Calculated properties

cuprite Cu2O, -1.2% biaxial strain in the (111) plane / rigid-ion Morse (force field) / min. optical phonon freq. at Γ (imag. as negative) -46.41 1/cm
Fe5Ni3Pt2 in R-3m / RPBE / density of states N(E) averaged over approximately EF ± 0.2 eV 1.331 states/eV per atom / spin polarisation near the Fermi level -77.06 % / largest local magnetic moment (spin contribution) 2.921 μ_B